Computed values

PBE+D3 run on Bi3SbSeS2Te3 [Cm] finished: electron effective mass = 0.15 m₀
DFT (r2SCAN) run on cubic CsRbCd2Br6 [Fm-3m] finished: electron effective mass = 0.19 m₀
DFT-PBE run on rhombohedral BaSrF4 [R-3m] finished: electron effective mass = 0.50 m₀
rVV10 run on rhombohedral Tl2O [R-3m], two-dimensional crystal, 1L finished: electron effective mass = 0.14 m₀
DFT-PBEsol run on monoclinic Sc3GaBAlN6 [Cm] finished: electron effective mass = 0.67 m₀
DFT (LDA) run on orthorhombic Al2PAs [Pmn2_1] (remark: doubtful) finished: electron effective mass = 0.32 m₀
DFT (LDA) run on triclinic Ga2BSbP2 [P1] (remark: doubtful: the gap is so narrow that the bands may be inverted) finished: electron effective mass = 0.26 m₀
DFT-PBE run on triclinic Al2InGa3As2N4 [P1] finished: electron effective mass = 0.13 m₀